| compound | case | method | remark | result |
|---|---|---|---|---|
| clean α-Al2O3(0001) slab | surface Al atom (bonded to 3 O, and to F of the adsorbate; 0.3 Å above the adsorbate-free surface's top heavy atom; Al-O 1.68 to 1.78 Å, Al-adsorbate F 1.89 Å) beside intact adsorbed SF4, coverage 0.73 per nm² | r2SCAN ΔSCF on r2SCAN+rVV10 geometries | its lab check passed, but had no case like this; partly dissociated, with a bond stretched by over 18%; its calibration, in a metal, may not carry over; at best metastable, as a reacted form is lower | binding energy E_b of the aluminum 2p3/2 level with respect to the vacuum level of the surface without adsorbates (calibrated to one measured line) 79.46 eV |
| bare Al(111) | surface Al atom (bonded to 8 Al, and to O of the adsorbate; 0.2 Å above the adsorbate-free surface's top heavy atom; one of 2 alike) beside reacted RuO4 (split into O3Ru (on Al) and O (on Al)), coverage 0.91 per nm² | r2SCAN ΔSCF on r2SCAN+rVV10 geometries | its lab check passed, but had no case like this; other products may be lower | Al 2p3/2 BE (vs. E_F, one-point calibration to experiment) 73.15 eV; binding energy offset of the aluminum 2p3/2 photoemission peak from the substrate's own peak 0.50 eV; initial-state Al 2p3/2 chemical shift referenced to the substrate signal 0.45 eV; final-state component of the Al 2p3/2 CLS (referenced to the substrate line) 0.05 eV |